DFT results

| crystal | symmetry | expt. | theory | result |
|---|---|---|---|---|
| Ba3Pd2Sn4 | C2/m | - | r²SCAN | theoretical electronic band gap Eg with SOC included 0.00 eV |
| Pt3Al | I4/mcm | Pt3Al (phase not stated): density = 17.453 g/cm³ (X-ray) | r²SCAN | shear elastic modulus 75.3 GPa; modulus of elasticity in tension 205 GPa; Poisson ratio (ν) 0.36; ρ_calc 17.2 g/cm³; incompressibility K 240 GPa; universal elastic anisotropy index 0.80 |
| Ba2AgIn4Ga3 | P-4m2 | - | r²SCAN | ε1 at 633 nm -5.5; Im(ε) at 633 nm 24 |
| monoclinic EuO(OH) | - | - | r²SCAN | Eu magnetic moment 5.96 μ_B |
| Cs4Pu3Si4O17 | P1 | - | r2SCAN+U | net spin moment μS from a spin-orbit calculation 9.56 μB per formula unit |
| BaSr7CoFe7O24 | R3m | - | r2SCAN+U | occupation n_2p per O atom 5.1; occupied O 2p band centre relative to EF -2.53 eV |
| Ga2BiP | I-42d | - | r2SCAN+rVV10 shifted to the HSE06 gap | ordinary refractive index at 589 nm 5.29; refractive index for 589 nm light polarised parallel to the c-axis 4.98 |
| CaPt2ZnAl | I-4m2 | - | r²SCAN | small-sphere absorption in water over the 400–700 nm range 23 μm²/μm³; small-sphere absorption in water over the 700–1350 nm range 5.6 μm²/μm³ |
| K2PbP4O12 | I-4 | - | r2SCAN+SOC | spin-orbit-induced spin splitting in the valence band 0.00 meV; conduction-band spin splitting Δc 110 meV; conduction band spin splitting parameter αc 0.45 eV Å |
| MnWO4 | P21/c | - | r2SCAN+U | hole effective mass at 11° from the a* axis 1.7 m_e; hole effective mass along [010] 8.0 m_e; hole mass 11° off the c-axis 9.1 m_e |
| TaCuGe | Pnma | - | r²SCAN | compression modulus 187 GPa |
| LiZrP | I4/mmm | - | r²SCAN | distance between nearest lithium atoms 2.59 Å; shortest Li–P distance 2.61 Å; shortest Zr–P distance 2.68 Å |
| Pd4AuGa | Cmmm | - | r²SCAN | interband part of Im ε(ω) at a photon energy of 3 eV 10; interband part of Im ε(ω) at a photon energy of 5 eV 5.6 |
| Y6GeSe2S3 | C2/m | - | r²SCAN | CIE 1976 lightness 54; a* value -3; CIE b* -4; C*ab 5 |
| Li2BaZrF8 | I-4 | - | r2SCAN shifted to the HSE06 gap | ordinary refractive index at 589 nm 1.51; refractive index for 589 nm light polarised parallel to the c-axis 1.52 |
| TiRhPdGa | I-4m2 | - | r²SCAN | ΔHf -0.81 eV atom⁻¹ |
| HgAl2O4 | I-4 | - | r²SCAN | mean Bader atomic volume of mercury 21.0 Å3; mean Bader atomic volume of aluminum 3.5 Å3; mean Bader atomic volume of oxygen 16.9 Å3 |
| ZrNiPt2 | P4/mmm | - | r²SCAN | bare conduction-electron plasma energy Ep 2.46 eV; energy of the lowest plasmon mode 13.67 eV; solar absorptivity of the opaque material 42 %; VLT (10 nm film) 11 %; spectral width of the hyperbolic regime 0.00 eV; absorptive part ε2 of the interband dielectric function averaged from 800 to 2500 nm 17 |
| Na2Sr3Cl8 | C2/m | - | r2SCAN+rVV10 | energy separation between the two highest valence bands 0.01 eV |
| La2CoIr3Si4 | P-4m2 | - | r²SCAN | magnitude of e²qQ/h at the Co site 18.4 MHz; highest nuclear quadrupole resonance frequency of cobalt 3.94 MHz |
| Na2ZnGaF8 | Cmmm | - | r²SCAN | shortest Ga–F distance 1.82 Å; shortest Zn–F distance 1.82 Å; shortest Na–F distance 2.19 Å |
| Sc8RhSn2 | Immm | - | r²SCAN | elastic constant C11 135 GPa; elastic constant C12 43.3 GPa; elastic constant C13 41.0 GPa; elastic constant C22 130 GPa; elastic constant C23 53.7 GPa; elastic constant C33 118 GPa |
| Ba3Rh4In4 | I-43m | - | r²SCAN | compression modulus 71 GPa |
| Ba2RhAgGa | P4/nmm | - | r²SCAN | magnitude of e²qQ/h at the Ga site 6.93 MHz; highest nuclear quadrupole resonance frequency of gallium 3.47 MHz |